{"compound": "PbAgNaCl4", "space_group": "Imma", "method": "r2SCAN+rVV10", "average Bader charge of Na [e]": 0.88, "average Bader charge of Ag [e]": 0.61, "average Bader charge of Pb [e]": 1.31, "average Bader charge of Cl [e]": -0.70}
{"compound": "Cu6Pd3Ni", "space_group": "P2_1/m", "method": "r²SCAN", "average Bader charge of Ni [e]": 0.00, "average Bader charge of Pd [e]": -0.30, "average Bader charge of Cu [e]": 0.15}
{"compound": "Ir2CoMo", "space_group": "Cmcm", "method": "r²SCAN", "average Bader charge of Mo [e]": 1.10, "average Bader charge of Co [e]": 0.26, "average Bader charge of Ir [e]": -0.68}
{"compound": "CaSiB", "space_group": "P-6m2", "method": "r²SCAN", "average Bader charge of Ca [e]": 1.30, "average Bader charge of Si [e]": 0.81, "average Bader charge of B [e]": -2.11}
{"compound": "NiCo3Hf4", "space_group": "R-3m", "method": "r²SCAN", "average Bader charge of Hf [e]": 1.36, "average Bader charge of Co [e]": -1.35, "average Bader charge of Ni [e]": -1.39}
{"compound": "MgInCrO4", "space_group": "P4122", "method": "r2SCAN+U", "average Bader charge of Mg [e]": 1.75, "average Bader charge of In [e]": 1.86, "average Bader charge of Cr [e]": 1.87, "average Bader charge of O [e]": -1.37}
{"compound": "AlCuPt6", "space_group": "P4/mmm", "method": "r²SCAN", "average Bader charge of Pt [e]": -0.45, "average Bader charge of Cu [e]": 0.49, "average Bader charge of Al [e]": 2.23}
{"compound": "Bi2NaRb4Cs", "space_group": "P-6m2", "method": "r2SCAN+rVV10", "average Bader charge of Cs [e]": 0.58, "average Bader charge of Rb [e]": 0.67, "average Bader charge of Na [e]": 0.74, "average Bader charge of Bi [e]": -2.00}
{"compound": "Y8CAs4S3", "space_group": "R-3m", "method": "r²SCAN", "average Bader charge of Y [e]": 1.82, "average Bader charge of C [e]": -2.31, "average Bader charge of As [e]": -1.87, "average Bader charge of S [e]": -1.58}
{"compound": "IrSr3NaO6", "space_group": "R-3c", "method": "r²SCAN", "average Bader charge of Na [e]": 0.86, "average Bader charge of Sr [e]": 1.59, "average Bader charge of Ir [e]": 1.91, "average Bader charge of O [e]": -1.26}
{"compound": "Sc4GaCBi", "space_group": "Cmcm", "method": "r²SCAN", "average Bader charge of Sc [e]": 1.54, "average Bader charge of Ga [e]": -2.07, "average Bader charge of C [e]": -2.28, "average Bader charge of Bi [e]": -1.80}
{"compound": "Ta3V3Sb2", "space_group": "R32", "method": "r²SCAN", "average Bader charge of Ta [e]": 0.21, "average Bader charge of V [e]": 0.56, "average Bader charge of Sb [e]": -1.17}
{"compound": "C15H13ClO5", "space_group": "P-1", "method": "r2SCAN+rVV10", "average Bader charge of C [e]": 0.35, "average Bader charge of H [e]": 0.06, "average Bader charge of O [e]": -1.17, "average Bader charge of Cl [e]": -0.20}
{"compound": "InAg5Eu", "space_group": "Pnma", "method": "r²SCAN", "average Bader charge of Eu [e]": 1.36, "average Bader charge of Ag [e]": -0.30, "average Bader charge of In [e]": 0.14}
{"compound": "(C4H8N10)Cl2·2H2O", "space_group": "P-1", "method": "r2SCAN+rVV10", "average Bader charge of C [e]": 1.41, "average Bader charge of H [e]": 0.50, "average Bader charge of O [e]": -1.23, "average Bader charge of N [e]": -0.77, "average Bader charge of Cl [e]": -0.75}
{"compound": "C8H6ClNO3", "space_group": "P4_3", "method": "r2SCAN+rVV10", "average Bader charge of C [e]": 0.48, "average Bader charge of H [e]": 0.20, "average Bader charge of O [e]": -1.18, "average Bader charge of N [e]": -1.26, "average Bader charge of Cl [e]": -0.21}